DFT results

Q: What does vdW-DF3-opt1 give for Hf2Pt2Se7Te [P3m1, no. 156] (under an applied pressure of 8 GPa)?
A: The lowest optical phonon frequency at Γ (imaginary shown as negative) is 34.46 cm-1.

Q: What does AM05 give for chalcopyrite AgAlS2 (under an applied pressure of 1.5 GPa)?
A: The lowest optical phonon frequency at Γ (imaginary shown as negative) is 33.06 cm-1, the relative permittivity εr (electronic contribution, averaged over directions) is 6.007, the direction-averaged n(0) is 2.451 and the birefringence Δn (ne − no) is -0.070.
As measured, AgAlS2 (chalcopyrite, I-42d) at ambient pressure has a refractive index of 2.3.

Q: What does PBEsol give for ordered Sn0.375Ge0.25Si0.375 [P3m1, no. 156] (under an applied pressure of 2 GPa)?
A: The lowest optical phonon frequency at Γ (imaginary shown as negative) is 29.62 cm-1.

Q: What does PBEsol give for Cd2S3TeZn2 [P3m1, no. 156]?
A: The lowest optical phonon frequency at Γ (imaginary shown as negative) is 26.25 cm-1, the orientation-averaged phonon thermal conductivity at 300 K is 2.005 W/mK, the κL (⊥ c, 300 K) is 2.493 W/mK and the average lattice thermal conductivity of the isotopically pure crystal at 300 K is 2.047 W/mK.